First-principles data

1. La2InSn in P4/mmm, on the lattice of La2InGa: PBEsol (remark: without LO-TO splitting) ω_max(Γ) 133 cm⁻¹
2. BeSr3N2O in P4/mmm, tetragonal, constrained to the Ca3BeN2O lattice: DD-r2SCANH calculated smallest valence-to-conduction band gap at the same k-point 2.728 eV